Simulation summary

PET-OMat-S (machine-learned potential) gives NiPtCu in P3m1 a V/N of 13 Å³/atom.
DFT-LDA gives ScGaSb2 in P3m1 a V/N of 31 Å³/atom.
r²SCAN+D3(BJ) gives TaGe2Sb in P3m1 a V/N of 24 Å³/atom.
SevenNet-0 (machine-learned potential) gives Zr2CN in P-1 a V/N of 13 Å³/atom.